## polar orthorhombic (Pca21) ZrO2 with Ga on 3.12% of the cation sites and V on 3.12% of the cation sites, stress-free, one quasi-random Zr30GaVO64 cell, single domain, axis 1 the long one and 3 along the polarization as counted from fluorite
hybrid DFT (HSE06) results
remark: not checked against measurements
piezoelectric stress constant e33: -1.67 C/m²
piezoelectric stress constant e31: -2.72 C/m²
piezoelectric stress constant e32: -2.00 C/m²
piezoelectric stress constant e15: -0.55 C/m²
piezoelectric stress constant e24: 0.71 C/m²

## HfO2:(Sr,Mo) in the polar Pca2₁ phase, on 6.25% and 6.25% of cation sites respectively, zero stress, single Hf28Sr2Mo2O64 SQS, single domain, axis 1 ∥ long axis, axis 3 ∥ P (fluorite reference)
DFT-PBEsol results
remark: not checked against measurements
piezoelectric stress constant e33: -1.69 C/m²
piezoelectric stress constant e31: -2.37 C/m²
piezoelectric stress constant e32: -1.69 C/m²
piezoelectric stress constant e15: -0.29 C/m²
piezoelectric stress constant e24: 0.73 C/m²

## ZrO2:(Ba,W) in the polar Pca2₁ phase, on 3.12% and 3.12% of cation sites respectively, zero stress, single Zr30BaWO64 SQS, single domain, axis 1 ∥ long axis, axis 3 ∥ P (fluorite reference)
DFT-PBEsol results
remark: not checked against measurements
piezoelectric stress constant e33: -1.89 C/m²
piezoelectric stress constant e31: -2.39 C/m²
piezoelectric stress constant e32: -1.82 C/m²
piezoelectric stress constant e15: -0.30 C/m²
piezoelectric stress constant e24: 0.86 C/m²

## polar Pca2₁ ZrO2 containing Na on 6.25% of cation sites together with compensating O-site vacancies on 4.69% of O sites, zero stress, single Zr30Na2O61 SQS, single domain, axis 1 ∥ long axis, axis 3 ∥ P (fluorite reference)
hybrid DFT (HSE06) results
remark: not checked against measurements
piezoelectric stress constant e33: -0.55 C/m²
piezoelectric stress constant e31: -0.91 C/m²
piezoelectric stress constant e32: -1.36 C/m²
piezoelectric stress constant e15: -0.01 C/m²
piezoelectric stress constant e24: 0.52 C/m²

## polar orthorhombic (Pca21) Hf0.5Zr0.5O2 with Ga on 3.12% of the cation sites and F on 1.56% of the anion sites, zero stress, single Zr16Hf15GaO63F SQS, single domain, axis 1 ∥ long axis, axis 3 ∥ P (fluorite reference)
hybrid DFT (HSE06) results
remark: not checked against measurements
piezoelectric stress constant e33: -1.39 C/m²
piezoelectric stress constant e31: -2.12 C/m²
piezoelectric stress constant e32: -1.59 C/m²
piezoelectric stress constant e15: -0.39 C/m²
piezoelectric stress constant e24: 0.61 C/m²

## polar orthorhombic (Pca21) Hf0.5Zr0.5O2 with Sc on 6.25% of the cation sites and P on 6.25% of the cation sites, stress-free, one quasi-random Hf14Zr14Sc2P2O64 cell, single domain, axis 1 the long one and 3 along the polarization as counted from fluorite
DFT-PBEsol results
remark: not checked against measurements; linear only in small strains; functionals disagree widely
piezoelectric stress constant e33: -0.46 C/m²

## wurtzite-type Al0.67Sc0.33N with calcium substituted on 8.33% and titanium on 8.33% of the cation sites, σ = 0, monodomain, single SQS configuration, Al24Sc16Ti4Ca4N48
DFT (LDA) results
remark: not checked against measurements; functionals disagree widely
piezoelectric stress constant e33: 4.17 C/m²

## HfO2:(Si,Ce) in the polar Pca2₁ phase, on 3.12% and 3.12% of cation sites respectively, zero stress, single Hf30SiCeO64 SQS, single domain, axis 1 ∥ long axis, axis 3 ∥ P (fluorite reference)
hybrid DFT (HSE06) results
remark: not checked against measurements
piezoelectric stress constant e33: -1.44 C/m²
piezoelectric stress constant e31: -2.16 C/m²
piezoelectric stress constant e32: -1.28 C/m²
piezoelectric stress constant e15: -0.42 C/m²
piezoelectric stress constant e24: 1.31 C/m²